Simulation summary

[vdW-DF] MoC2 (P6_3/mmc), in the unit cell of MoB2: density of states within about 0.4 eV of the Fermi energy = 0.521 states/eV per atom